Computed values

Formula & Symmetry & System & Functional & Remark & Result \\
\hline
a-SiO2/a-InGaZnO4 stack & - & Zn atom (bonded to 4 O at 1.97 to 2.05 Å; 6.0 Å into the amorphous InGaZnO4 from the interface) in a stack & hybrid DFT (HSE06) & one small model of the interface & intrinsic-atomic-orbital (IAO) charge of Zn (ground state) 1.50 e \\
the gas-phase reaction RhO2 → RhO + O & - & - & optB88-vdW//PBE0-D3(BJ) & not checked against measurements & reaction enthalpy at 298 K 494.4 kJ/mol \\
Ni2B & I4/mcm & - & RPBE//rev-vdW-DF2 & not checked against measurements & harmonic free energy of formation at 200 °C -0.295 eV/atom; harmonic free energy of formation at 300 °C -0.297 eV/atom; harmonic free energy of formation at 400 °C -0.300 eV/atom \\
tetragonal P42/nmc phase of ZrO2 with Al (6.25% of cation sites) and Sc (6.25% of cation sites), charge-balanced by vacancies on 3.12% of the O sublattice & - & zero external stress, random alloy modelled by one Zr28Al2Sc2O62 SQS & DFT (LDA) & the same calculation in r2SCAN+rVV10 missed its lab check; the tetragonal cell is distorted, and is tetragonal only on average & mean static permittivity (at fixed strain) 29.4; lowest principal static permittivity (at fixed strain) 23.9; middle principal static permittivity (at fixed strain) 31.4; highest principal static permittivity (at fixed strain) 32.9 \\
CH3NC(CH3)NCH2 on Ru(0001) & - & - & optB88-vdW//rev-vdW-DF2 & the same calculation in rev-vdW-DF2 missed its lab check & adsorption energy (negative if bound) -3.33 eV; formation energy (against CH4(g), NH3(g) and H2(g)) 2.69 eV \\
SrNi2As2 & I4/mmm & r2SCAN structure & r2SCAN with spin–orbit coupling + Boltzmann transport with a constant mean free path & the same calculation in r2SCAN missed its lab check; so anisotropic that a polycrystal's value can lie far from the mean & apparent carrier density from the size of the mean Hall coefficient at 295 K 83.6 ×10²² cm⁻³; Hall mobility at 295 K per nm of mean free path 0.0620 cm²/(V s) \\
pristine Mo(110) & - & reaction Hf(NMe2)4 → C8H23HfN4* + H* (by C-H scission; Hf(NMe2)4 = tetrakis(dimethylamido)hafnium) at a full inhibitor layer of butanethiol (bound by BuSH → C4H9S* + ½ H2; 5.9 per nm²), cell footprint 1.54 nm², gas pressure set to 10 Pa & transition-state theory on r2SCAN+rVV10 & not checked against measurements; from a constrained structure, not a true saddle; the inhibitors move aside, over an unknown barrier; with estimated vibrations & Arrhenius activation energy of the reaction from the adsorbed state (250 °C) 5.84 eV; log10 of the prefactor of the reaction from the adsorbed state in s⁻¹ (250 °C) 9.1; log10 of the rate constant of the reaction from the adsorbed state in s⁻¹ (250 °C) -47.2; log10 of the reaction probability per collision (250 °C) -61.4 \\
unsupported (001) nanosheet comprising 4 cationic layers of orthorhombic Pca21-HfO2 & - & polar c axis, F⁻ adsorption on the positive face and F-for-O substitution on the negative face, 1 of each per 26 Å² surface cell & HSE06 on r2SCAN+rVV10 geometries & this method missed its lab check; the k-mesh can miss a band edge & ionisation energy (from the bulk band edge, polarization's positive face) 7.67 eV; ionisation energy (from the bulk band edge, polarization's negative face) 8.76 eV \\
orthorhombic RhSi & Pnma & Al-for-Rh substitution & RPBE & not checked against measurements & formation energy relative to that of Al's most stable site (extreme Rh-rich limit, where a native defect costs no energy) 4.51 eV; formation energy relative to that of Al's most stable site (extreme Si-rich limit, where a native defect costs no energy) 0.00 eV; formation energy relative to that of Al's most stable site (chemical potentials midway between their two extremes) 1.67 eV \\
the transition state of the gas-phase ligand exchange Ti(CH3)Cl3 + BH3 → TiHCl3 + BH2CH3 & - & singlet path & ωB97X-D3(BJ) & - & Ti-C distance (breaking bond) 2.04 Å; Ti-C Mayer bond order (breaking bond) 1.14; B-H distance (breaking bond) 1.20 Å; B-H Mayer bond order (breaking bond) 0.92; Ti-H distance (forming bond) 2.71 Å; Ti-H Mayer bond order (forming bond) 0.05 \\
Hf0.5Zr0.5O2:Sc (Pca2₁, 12.5% cation-site substitution, 3.12% of O sites vacant for charge balance) & - & zero external stress, random alloy modelled by one Hf14Zr14Sc4O62 SQS & r2SCAN+rVV10 & - & volume per cation site 33.43 Å³; mean polar displacement of the anions from their fluorite sites 0.218 Å \\
cubic NiAl & Pm-3m & Mo dissolved, chemical-potential range limited by precipitation of the pure elements or by vacancies forming spontaneously, without other compounds as competing phases & PBEsol on r2SCAN geometries & the same calculation in r2SCAN missed its lab check; this route is in doubt & equilibrium activation energy of diffusion by Ni vacancies, from its most stable site (Ni-rich) 4.70 eV; equilibrium activation energy of diffusion by Ni vacancies, from its most stable site (Al-rich) 2.56 eV \\